Calculated properties

With PBEsol on HSE06 geometries, we obtain for La-site Sn in hexagonal lanthanum oxide (P$\bar{3}$m1) (-2 charge state, S = 1/2, symmetry close to C1) (remark: this charge is never the stable one) a total lanthanum spin population of 0.24 electrons, a total oxygen spin population of 0.41 electrons and a total tin spin population of 0.35 electrons.

With DD-PBE0 on HSE06 geometries, we obtain for Zr-site La in zircon-type ZrSiO$_4$ (0 charge state, S = 1/2, symmetry close to C1) (remark: the defect's images may have set the spin's place) a total lanthanum spin population of 0.00 electrons, a total oxygen spin population of 1.03 electrons, a total silicon spin population of -0.01 electrons and a total zirconium spin population of -0.02 electrons.